trigonal CSi3 (P3m1) | r2SCAN (remark: doubtful) | density of states within about 0.4 eV of the Fermi level 0.122 states/eV per atom
hexagonal MgIn5 (P-62m) | PBE | density of states within about 0.4 eV of the Fermi level 0.480 states/eV per atom